Relaxed structures from a DFT study of interstitial C at the 1/2⟨110⟩ 60° dislocation in Au (Fm-3m)

They can include metastable forms and reference structures, such as a clean host or a free molecule. Learned potentials proposed many of the starting structures, and made any amorphous part.

The defect in the dipole's cell (Au630C), relaxed in PBEsol with the first 423 atoms held:
631
Lattice="43.9403 0 -0.7218 1.2405 28.2963 0.7132 0 0 8.6613" pbc="T T T"
Au 25.762 1.048 -0.359
Au 20.598 1.246 -0.286
Au 27.482 3.318 -0.309
Au 22.343 3.484 -0.265
Au 42.462 10.467 -0.264
Au 29.203 5.614 -0.243
Au 34.266 5.583 -0.192
Au 24.117 5.735 -0.234
Au 30.933 7.942 -0.177
Au 25.957 8.037 -0.189
Au 40.888 8.031 -0.162
Au 39.33 5.637 -0.109
Au 35.922 7.942 -0.146
Au 32.637 10.303 -0.128
Au 27.719 10.375 -0.126
Au 29.42 12.727 -0.066
Au 42.842 3.41 -0.025
Au 24.541 12.894 -0.036
Au 26.217 15.231 0.034
Au 21.354 15.452 0.074
Au 23.052 17.79 0.144
Au 24.841 20.127 0.2
Au 19.93 20.302 0.224
Au 26.924 22.434 0.218
Au 3.418 10.666 0.269
Au 21.758 22.606 0.272
Au 23.527 24.86 0.304
Au 25.272 27.098 0.326
Au 1.867 8.208 0.388
Au 20.11 27.293 0.397
Au 0.494 5.775 0.713
Au 2.457 1.239 0.805
Au 4.097 3.591 0.917
Au 28.332 0.979 1.065
Au 23.183 1.144 1.118
Au 7.662 1.351 1.085
Au 30.035 3.273 1.136
Au 18.012 1.334 1.193
Au 12.848 1.4 1.218
Au 24.919 3.391 1.15
Au 19.751 3.582 1.217
Au 31.735 5.588 1.218
Au 26.666 5.664 1.198
Au 21.545 5.822 1.233
Au 5.761 5.899 1.224
Au 43.357 8.107 1.224
Au 9.334 3.659 1.262
Au 14.542 3.7 1.284
Au 36.798 5.597 1.295
Au 16.305 5.97 1.303
Au 33.429 7.931 1.283
Au 28.44 7.978 1.257
Au 38.409 7.977 1.301
Au 23.492 8.119 1.263
Au 18.646 8.322 1.307
Au 30.175 10.324 1.317
Au 25.274 10.454 1.323
Au 41.872 5.698 1.374
Au 11.007 5.981 1.366
Au 9.122 8.33 1.445
Au 13.89 8.419 1.369
Au 20.42 10.669 1.357
Au 15.572 10.831 1.417
Au 26.977 12.796 1.392
Au 22.11 13.006 1.426
Au 10.721 10.801 1.496
Au 12.356 13.234 1.533
Au 17.24 13.196 1.471
Au 28.654 15.142 1.455
Au 23.786 15.341 1.499
Au 18.917 15.545 1.533
Au 5.866 10.718 1.619
Au 7.485 13.149 1.627
Au 9.132 15.587 1.625
Au 14.023 15.634 1.564
Au 25.477 17.678 1.568
Au 20.619 17.889 1.6
Au 10.79 18.008 1.618
Au 15.715 18.008 1.606
Au 7.477 20.34 1.625
Au 12.456 20.394 1.639
Au 9.081 22.722 1.625
Au 5.604 24.982 1.56
Au 7.237 27.334 1.633
Au 4.296 8.295 1.67
Au 5.88 17.917 1.686
Au 22.399 20.224 1.661
Au 17.445 20.357 1.665
Au 24.326 22.521 1.693
Au 14.144 22.739 1.703
Au 19.211 22.674 1.725
Au 26.117 24.762 1.71
Au 10.732 25.063 1.705
Au 27.858 27.006 1.732
Au 0.971 10.565 1.813
Au 2.598 13.026 1.765
Au 20.953 24.951 1.775
Au 15.841 25.058 1.786
Au 22.688 27.201 1.808
Au 12.407 27.382 1.825
Au 17.54 27.356 1.858
Au 1.488 3.501 2.22
Au 3.093 5.848 2.314
Au 5.052 1.319 2.366
Au 25.762 1.048 2.528
Au 20.598 1.246 2.601
Au 10.262 1.38 2.627
Au 27.482 3.318 2.578
Au 22.343 3.484 2.622
Au 6.723 3.623 2.591
Au 29.203 5.614 2.644
Au 42.462 10.467 2.623
Au 15.429 1.388 2.66
Au 11.938 3.695 2.737
Au 17.148 3.66 2.698
Au 34.266 5.583 2.695
Au 24.117 5.735 2.653
Au 18.942 5.908 2.709
Au 30.933 7.942 2.711
Au 35.922 7.942 2.741
Au 25.957 8.037 2.698
Au 40.888 8.031 2.725
Au 21.054 8.219 2.725
Au 39.33 5.637 2.779
Au 8.383 5.939 2.796
Au 13.651 5.997 2.784
Au 11.514 8.386 2.846
Au 16.263 8.397 2.781
Au 32.637 10.303 2.759
Au 27.719 10.375 2.761
Au 22.843 10.556 2.78
Au 17.998 10.77 2.828
Au 29.42 12.727 2.821
Au 42.842 3.41 2.863
Au 13.146 10.839 2.897
Au 24.541 12.894 2.851
Au 19.678 13.114 2.891
Au 14.798 13.238 2.943
Au 26.217 15.231 2.922
Au 6.713 8.3 2.967
Au 8.297 10.752 2.992
Au 9.92 13.196 3.019
Au 21.354 15.452 2.961
Au 11.576 15.624 3.033
Au 16.472 15.608 2.99
Au 23.052 17.79 3.031
Au 18.173 17.963 3.049
Au 6.548 22.679 3.028
Au 4.653 27.264 2.984
Au 5.044 13.1 3.134
Au 6.69 15.538 3.118
Au 8.333 17.971 3.086
Au 13.252 18.023 3.052
Au 24.841 20.127 3.087
Au 19.93 20.302 3.111
Au 9.963 20.378 3.069
Au 14.952 20.387 3.098
Au 26.924 22.434 3.105
Au 11.613 22.74 3.112
Au 8.168 25.039 3.072
Au 3.418 10.666 3.156
Au 21.758 22.606 3.159
Au 16.676 22.719 3.165
Au 23.527 24.86 3.191
Au 18.393 25.019 3.232
Au 13.289 25.069 3.204
Au 25.272 27.098 3.213
Au 9.827 27.364 3.191
Au 1.867 8.208 3.275
Au 20.11 27.293 3.284
Au 14.975 27.384 3.3
Au 0.494 5.775 3.6
Au 2.457 1.239 3.692
Au 4.097 3.591 3.804
Au 28.332 0.979 3.952
Au 23.183 1.144 4.005
Au 7.662 1.351 3.972
Au 30.035 3.273 4.023
Au 24.919 3.391 4.037
Au 18.012 1.334 4.08
Au 12.848 1.4 4.105
Au 19.751 3.582 4.104
Au 9.334 3.659 4.149
Au 31.735 5.588 4.105
Au 26.666 5.664 4.085
Au 21.545 5.822 4.12
Au 5.761 5.899 4.111
Au 28.44 7.978 4.144
Au 43.357 8.107 4.111
Au 14.542 3.7 4.171
Au 36.798 5.597 4.182
Au 16.305 5.97 4.191
Au 33.429 7.931 4.17
Au 38.409 7.977 4.188
Au 23.492 8.119 4.15
Au 18.646 8.322 4.194
Au 30.175 10.324 4.204
Au 25.274 10.454 4.21
Au 20.42 10.669 4.245
Au 41.872 5.698 4.261
Au 11.007 5.981 4.253
Au 9.122 8.33 4.332
Au 13.89 8.419 4.257
Au 15.572 10.831 4.304
Au 26.977 12.796 4.279
Au 22.11 13.006 4.313
Au 28.654 15.142 4.342
Au 10.721 10.801 4.383
Au 12.356 13.234 4.42
Au 17.24 13.196 4.358
Au 23.786 15.341 4.386
Au 18.917 15.545 4.42
Au 5.604 24.982 4.447
Au 5.866 10.718 4.506
Au 7.485 13.149 4.514
Au 9.132 15.587 4.512
Au 14.023 15.634 4.451
Au 25.477 17.678 4.455
Au 20.619 17.889 4.487
Au 10.79 18.008 4.505
Au 15.715 18.008 4.493
Au 22.399 20.224 4.548
Au 7.477 20.34 4.512
Au 12.456 20.394 4.526
Au 9.081 22.722 4.512
Au 7.237 27.334 4.52
Au 4.296 8.295 4.557
Au 5.88 17.917 4.573
Au 17.445 20.357 4.552
Au 24.326 22.521 4.58
Au 14.144 22.739 4.59
Au 19.211 22.674 4.612
Au 26.117 24.762 4.597
Au 10.732 25.063 4.592
Au 27.858 27.006 4.62
Au 0.971 10.565 4.7
Au 2.598 13.026 4.652
Au 20.953 24.951 4.662
Au 15.841 25.058 4.673
Au 22.688 27.201 4.695
Au 12.407 27.382 4.712
Au 17.54 27.356 4.746
Au 1.488 3.501 5.107
Au 3.093 5.848 5.201
Au 5.052 1.319 5.253
Au 25.762 1.048 5.415
Au 20.598 1.246 5.488
Au 10.262 1.38 5.514
Au 15.429 1.388 5.547
Au 27.482 3.318 5.465
Au 22.343 3.484 5.51
Au 6.723 3.623 5.478
Au 29.203 5.614 5.531
Au 24.117 5.735 5.54
Au 42.462 10.467 5.51
Au 11.938 3.695 5.624
Au 17.148 3.66 5.586
Au 34.266 5.583 5.582
Au 18.942 5.908 5.596
Au 30.933 7.942 5.598
Au 35.922 7.942 5.628
Au 25.957 8.037 5.586
Au 40.888 8.031 5.612
Au 21.054 8.219 5.612
Au 32.637 10.303 5.647
Au 27.719 10.375 5.648
Au 39.33 5.637 5.666
Au 8.383 5.94 5.683
Au 13.651 5.997 5.671
Au 11.514 8.386 5.733
Au 16.263 8.397 5.668
Au 22.843 10.556 5.667
Au 17.998 10.77 5.715
Au 29.42 12.727 5.709
Au 24.541 12.894 5.738
Au 42.842 3.41 5.75
Au 13.145 10.839 5.784
Au 19.678 13.114 5.778
Au 14.798 13.238 5.83
Au 26.217 15.231 5.809
Au 21.354 15.452 5.848
Au 6.713 8.3 5.855
Au 8.297 10.752 5.879
Au 9.92 13.196 5.906
Au 11.576 15.624 5.92
Au 16.472 15.608 5.877
Au 23.052 17.79 5.918
Au 13.252 18.023 5.939
Au 18.173 17.963 5.936
Au 6.548 22.679 5.916
Au 4.653 27.264 5.871
Au 3.418 10.666 6.043
Au 5.044 13.1 6.021
Au 6.69 15.538 6.005
Au 8.333 17.971 5.973
Au 24.841 20.127 5.974
Au 19.93 20.302 5.998
Au 9.963 20.378 5.956
Au 14.952 20.387 5.985
Au 26.924 22.434 5.992
Au 21.758 22.606 6.046
Au 11.613 22.74 5.999
Au 8.168 25.039 5.959
Au 16.676 22.719 6.052
Au 23.527 24.86 6.078
Au 18.393 25.019 6.119
Au 13.289 25.069 6.091
Au 25.272 27.098 6.1
Au 9.827 27.364 6.078
Au 1.867 8.208 6.162
Au 20.11 27.293 6.171
Au 14.975 27.384 6.187
Au 0.494 5.775 6.487
Au 2.457 1.239 6.579
Au 4.097 3.591 6.692
Au 28.332 0.979 6.839
Au 23.183 1.144 6.893
Au 7.662 1.351 6.859
Au 30.035 3.273 6.91
Au 24.919 3.391 6.925
Au 18.012 1.334 6.968
Au 12.848 1.4 6.992
Au 19.751 3.582 6.991
Au 9.334 3.659 7.037
Au 31.735 5.588 6.992
Au 26.666 5.664 6.973
Au 21.545 5.822 7.007
Au 5.761 5.899 6.998
Au 28.44 7.978 7.031
Au 23.492 8.119 7.038
Au 43.357 8.107 6.999
Au 14.542 3.7 7.058
Au 36.798 5.597 7.069
Au 41.872 5.698 7.149
Au 11.007 5.981 7.14
Au 16.305 5.97 7.078
Au 33.429 7.931 7.057
Au 38.409 7.977 7.075
Au 18.646 8.322 7.081
Au 13.89 8.419 7.144
Au 30.175 10.324 7.091
Au 25.274 10.454 7.098
Au 20.42 10.669 7.131
Au 9.122 8.33 7.219
Au 15.572 10.831 7.191
Au 26.977 12.796 7.167
Au 22.11 13.006 7.2
Au 17.24 13.196 7.245
Au 28.654 15.142 7.23
Au 10.721 10.801 7.27
Au 12.356 13.234 7.307
Au 23.786 15.341 7.274
Au 18.917 15.545 7.307
Au 14.023 15.634 7.338
Au 25.477 17.678 7.343
Au 5.604 24.982 7.334
Au 4.296 8.295 7.444
Au 5.866 10.718 7.393
Au 7.485 13.149 7.402
Au 9.132 15.587 7.399
Au 20.619 17.889 7.374
Au 10.79 18.008 7.392
Au 15.715 18.008 7.38
Au 22.399 20.224 7.435
Au 7.477 20.34 7.399
Au 12.456 20.394 7.413
Au 17.445 20.357 7.439
Au 9.081 22.722 7.399
Au 7.237 27.334 7.407
Au 2.598 13.026 7.539
Au 5.88 17.917 7.461
Au 24.326 22.521 7.468
Au 14.144 22.739 7.477
Au 19.211 22.674 7.499
Au 26.117 24.762 7.485
Au 20.953 24.951 7.549
Au 10.732 25.063 7.479
Au 27.858 27.006 7.507
Au 0.971 10.565 7.586
Au 15.841 25.058 7.56
Au 22.688 27.201 7.582
Au 12.407 27.382 7.599
Au 17.54 27.356 7.633
Au 1.488 3.502 7.994
Au 5.052 1.319 8.14
Au 3.093 5.848 8.088
Au 10.262 1.38 8.401
Au 15.429 1.388 8.434
Au 6.723 3.623 8.365
Au 11.938 3.695 8.511
Au 17.148 3.66 8.472
Au 18.942 5.908 8.483
Au 21.054 8.219 8.499
Au 8.383 5.939 8.569
Au 13.651 5.997 8.558
Au 11.514 8.386 8.62
Au 16.263 8.397 8.555
Au 22.843 10.556 8.554
Au 17.998 10.77 8.602
Au 6.713 8.3 8.741
Au 13.146 10.839 8.671
Au 19.678 13.114 8.665
Au 14.798 13.238 8.717
Au 8.297 10.752 8.766
Au 9.92 13.196 8.793
Au 11.576 15.624 8.807
Au 16.472 15.608 8.764
Au 13.252 18.023 8.826
Au 18.173 17.963 8.823
Au 9.963 20.378 8.843
Au 6.548 22.679 8.802
Au 8.168 25.039 8.846
Au 4.653 27.264 8.757
Au 5.044 13.1 8.908
Au 6.69 15.538 8.892
Au 8.333 17.971 8.86
Au 14.952 20.387 8.872
Au 11.613 22.74 8.886
Au 16.676 22.719 8.939
Au 18.393 25.019 9.006
Au 13.289 25.069 8.977
Au 9.827 27.364 8.965
Au 14.975 27.384 9.074
Au 30.899 0.955 -0.379
Au 36.053 0.948 -0.267
Au 32.591 3.261 -0.285
Au 44.094 12.918 -0.321
Au 37.711 3.275 -0.151
Au 37.557 10.341 -0.156
Au 39.204 12.768 -0.186
Au 40.851 15.206 -0.201
Au 42.483 17.639 -0.225
Au 41.21 1.047 -0.065
Au 34.315 12.693 -0.102
Au 35.973 15.11 -0.085
Au 37.598 17.54 -0.056
Au 39.213 20.003 -0.08
Au 31.094 15.087 -0.014
Au 32.74 17.476 0.035
Au 37.387 22.437 0.025
Au 27.896 17.57 0.101
Au 34.351 19.922 0.091
Au 29.625 19.937 0.153
Au 32.149 22.33 0.158
Au 33.893 24.641 0.193
Au 28.711 24.683 0.236
Au 39.15 24.676 0.33
Au 30.436 26.955 0.271
Au 35.598 26.95 0.283
Au 1.801 15.383 0.369
Au 42.858 22.466 0.602
Au 40.815 26.983 0.562
Au 44.419 24.829 0.698
Au 33.469 0.952 1.09
Au 35.152 3.258 1.218
Au 40.011 10.393 1.246
Au 41.648 12.83 1.197
Au 43.296 15.279 1.169
Au 38.634 0.973 1.29
Au 35.099 10.309 1.309
Au 36.76 12.718 1.307
Au 38.411 15.141 1.306
Au 40.032 17.574 1.313
Au 41.63 19.995 1.258
Au 40.27 3.332 1.358
Au 31.869 12.693 1.363
Au 33.538 15.088 1.4
Au 35.166 17.51 1.443
Au 43.802 1.146 1.45
Au 30.319 17.499 1.514
Au 36.715 19.915 1.499
C 38.427 21.347 1.523
Au 4.014 22.617 1.546
Au 2.073 27.186 1.47
Au 31.991 19.903 1.573
Au 27.246 20.02 1.623
Au 34.747 22.344 1.575
Au 29.531 22.364 1.634
Au 36.496 24.664 1.637
Au 4.247 15.473 1.737
Au 2.547 20.201 1.713
Au 40.254 22.449 1.72
Au 31.305 24.641 1.655
Au 33.015 26.941 1.705
Au 0.985 17.742 1.844
Au 38.206 26.946 1.836
Au 41.821 24.733 2.012
Au 43.419 27.083 2.116
Au 30.899 0.956 2.507
Au 44.044 20.106 2.549
Au 36.053 0.951 2.618
Au 32.591 3.264 2.601
Au 44.093 12.919 2.566
Au 37.712 3.276 2.737
Au 37.557 10.339 2.732
Au 39.203 12.763 2.705
Au 40.85 15.2 2.688
Au 42.48 17.637 2.666
Au 41.211 1.047 2.821
Au 34.315 12.692 2.784
Au 35.972 15.105 2.803
Au 37.598 17.513 2.835
Au 31.094 15.087 2.873
Au 32.74 17.476 2.927
Au 39.216 19.923 2.928
Au 1.462 22.543 2.929
Au 3.039 24.909 2.944
Au 27.897 17.57 2.987
Au 29.625 19.936 3.043
Au 34.354 19.924 2.994
Au 5.005 20.281 3.094
Au 32.15 22.332 3.05
Au 37.358 22.408 3.077
Au 33.896 24.641 3.081
Au 28.71 24.684 3.123
Au 3.432 17.841 3.197
Au 39.142 24.668 3.219
Au 35.601 26.95 3.166
Au 30.437 26.955 3.157
Au 1.8 15.384 3.254
Au 40.812 26.982 3.445
Au 42.798 22.47 3.498
Au 44.399 24.821 3.591
Au 33.47 0.956 3.973
Au 35.153 3.258 4.106
Au 40.013 10.39 4.133
Au 41.646 12.835 4.087
Au 43.296 15.277 4.054
Au 38.634 0.97 4.177
Au 40.27 3.33 4.245
Au 35.098 10.309 4.197
Au 36.76 12.72 4.195
Au 38.412 15.146 4.2
Au 40.04 17.582 4.217
Au 41.639 20.012 4.173
Au 43.798 1.141 4.337
Au 31.868 12.692 4.25
Au 33.537 15.083 4.287
Au 35.171 17.504 4.329
Au 30.318 17.497 4.403
Au 36.755 19.958 4.397
Au 4.011 22.617 4.434
Au 2.067 27.181 4.359
Au 31.991 19.902 4.462
Au 27.243 20.02 4.509
Au 34.768 22.345 4.47
Au 29.533 22.364 4.521
Au 31.302 24.643 4.54
Au 36.487 24.667 4.532
Au 4.246 15.473 4.623
Au 2.545 20.202 4.598
Au 40.136 22.42 4.616
Au 33.014 26.944 4.589
Au 0.988 17.74 4.727
Au 38.198 26.951 4.719
Au 41.776 24.723 4.904
Au 43.405 27.074 5.003
Au 30.9 0.954 5.394
Au 44.059 20.096 5.44
Au 36.053 0.947 5.508
Au 32.592 3.26 5.49
Au 44.093 12.922 5.453
Au 37.712 3.274 5.623
Au 37.557 10.342 5.619
Au 39.204 12.767 5.591
Au 40.849 15.217 5.581
Au 42.491 17.632 5.554
Au 41.21 1.045 5.708
Au 34.316 12.693 5.673
Au 35.975 15.113 5.69
Au 37.601 17.555 5.722
Au 31.096 15.088 5.761
Au 32.745 17.478 5.812
Au 39.182 20.027 5.758
Au 1.454 22.544 5.809
Au 3.036 24.909 5.829
Au 27.895 17.569 5.875
Au 29.622 19.936 5.929
Au 34.367 19.925 5.872
Au 32.158 22.335 5.934
Au 37.44 22.378 5.881
Au 5.005 20.28 5.979
Au 33.879 24.648 5.968
Au 28.711 24.683 6.01
Au 30.438 26.955 6.044
Au 1.8 15.384 6.141
Au 3.433 17.839 6.083
Au 39.12 24.682 6.104
Au 35.592 26.957 6.05
Au 40.807 26.981 6.336
Au 42.816 22.466 6.38
Au 44.394 24.819 6.474
Au 33.471 0.95 6.864
Au 43.297 15.278 6.946
Au 35.152 3.258 6.992
Au 40.012 10.393 7.02
Au 41.647 12.833 6.971
Au 41.628 20.022 7.031
Au 38.631 0.969 7.064
Au 40.269 3.329 7.131
Au 35.099 10.31 7.084
Au 31.869 12.692 7.137
Au 36.76 12.724 7.082
Au 38.412 15.159 7.081
Au 40.031 17.611 7.101
Au 43.8 1.144 7.223
Au 33.538 15.084 7.173
Au 35.171 17.508 7.215
Au 2.064 27.179 7.244
Au 30.317 17.498 7.288
Au 31.991 19.902 7.342
Au 36.754 19.968 7.267
Au 34.77 22.342 7.345
Au 4.014 22.617 7.316
Au 27.244 20.02 7.397
Au 29.534 22.364 7.407
Au 31.301 24.643 7.431
Au 36.47 24.675 7.395
Au 4.247 15.473 7.51
Au 2.554 20.199 7.487
Au 40.149 22.436 7.455
Au 33.012 26.943 7.482
Au 0.992 17.738 7.618
Au 38.195 26.945 7.612
Au 41.795 24.722 7.79
Au 43.411 27.078 7.89
Au 44.052 20.096 8.318
Au 1.474 22.541 8.694
Au 3.042 24.91 8.714
Au 5.007 20.281 8.869
Au 3.433 17.839 8.973
